compound & space group & system & theory & remark & net moment [μB per atom] \\
\hline
ordered Hf$_{0.5}$Ti$_{0.5}$VO$_4$ & Pm & - & LAK & - & 0.17 \\
FeCo2 & - & (0001) film, about 12 Å thick ({111} on the underlying cubic axes), with Mn for the outermost Co & DFT-PBE & doubtful & 0.71 \\
Fe2VN3 & P3m1 & (11-20) surface, 4.5 Å film & DFT-PBEsol & doubtful & 0.20 \\
AlFe & - & (110) thin film, approximately 8 Å thick, with Rh on the outermost Al sites & DFT-PBEsol & - & 1.42 \\
NiPtCo & Imm2 & - & DFT-PBEsol & - & 0.97 \\
VO$_2$ & - & (001) thin film, approximately 7 Å thick, with Mn on the outermost V sites & DFT-PBE & - & 0.60 \\
Cu$_2$CoTi(110) & Pmmm & 8.7 Å thick layer & DFT-PBE & doubtful & 0.00 \\
fcc Co(111) & - & 10.0 Å thick layer & DFT-PBE & - & 1.63 \\
Co$_3$Fe(11$\bar{2}$0) & P$\bar{6}$m2 & 7.4 Å thick layer & DFT-PBEsol & - & 1.90 \\
CuRh(11$\bar{2}$0) & P$\bar{6}$m2 & 6.7 Å thick layer & DFT-PBE & doubtful & 0.19 \\
Al & - & (111) thin film, approximately 12 Å thick, with Ti on the outermost Al sites & DFT-PBE & - & 0.45 \\
TiSe & - & (100) film, about 10 Å thick, with B for the outermost Se & DFT-PBEsol & - & 0.08 \\
VMo2GeSi5 & Cm & (010) surface, 6.8 Å film & DFT-r2SCAN & - & 0.21 \\
CrFeB2 & Pmc21 & - & DFT-PBEsol & - & 0.47 \\
RuCo$_3$Nb$_2$Ti$_2$ & Fmmm & - & DFT-PBEsol & - & 0.50 \\
AgCrSe2 & R3m & (11-20) surface, 5.6 Å film & DFT-PBEsol & - & 0.75 \\
Fe2Ni3 & C2/m & (100) surface, 7.2 Å film & DFT-PBE & - & 1.49 \\
MnCdTe$_2$(10$\bar{1}$0) & P$\bar{3}$m1 & 11.0 Å thick layer & DFT-PBE & not the ground state & 1.21 \\
AlCuCo(110) & F$\bar{4}$3m & 5.9 Å thick layer & DFT-PBE & doubtful & 0.27 \\
orthorhombic CoMnSi(100) & Pnma & 8.6 Å thick layer & DFT (LDA) & - & 1.27 \\
Fe$_4$Sr$_2$P$_3$Br$_3$ & Amm2 & - & DFT-PBEsol & - & 0.82 \\
Ni3Pd & Pmmn & (100) surface, 8.4 Å film & DFT-PBE & - & 0.61 \\
CrTi$_2$N$_3$(010) & Immm & 8.3 Å thick layer & HSEsol & - & 0.43 \\
Cr2SeTe & P4mm & sheet, 1 layer & rev-vdW-DF2 & doubtful & 0.16 \\